Compound & System & Theory & Average Si–O bond length over 3 bonds to the defect Si [Å] \\
\hline
bixbyite yttrium oxide & silicon substituting for yttrium neighboring zirconium substituting for yttrium ($\mathrm{Si_{Y}}$–$\mathrm{Zr_{Y}}$), charge 0, C1 symmetry & PBEsol at r2SCAN's lattice & 1.718 \\